{"compound": "beta-Sn", "space_group": "I4₁/amd", "system": "mu star: 0.09", "method": "linear response in r²SCAN", "EPC constant λ calculated with r2SCAN": 0.78, "measured": "electron–phonon coupling constant = 0.6 (by McMillan's formula)"}